Simulation summary

## Li2CdSiTe4 (space group I-42m), -1.5% uniaxial strain along [001]
DFT-r2SCAN results
energy relative to the unstrained cell: 0.593 meV/atom
uniaxial stress, positive in tension: -0.374 GPa

## SrMg2Ag4 (space group I4/mmm), +2% uniaxial strain parallel to [110]
DFT-PBEsol results
energy relative to the unstrained cell: 1.850 meV/atom
uniaxial stress, positive in tension: 1.457 GPa

## SrAg2SeTe (space group P3m1), (10-10) plane strained biaxially by +3%, remaining dimensions unchanged
DFT-r2SCAN results
energy relative to the unstrained cell: 15.15 meV/atom
mean in-plane stress, positive in tension: 2.786 GPa

## β-tungsten, +1% uniaxial strain parallel to [111]
DFT-PBEsol results
energy relative to the unstrained cell: 1.321 meV/atom
uniaxial stress, positive in tension: 2.908 GPa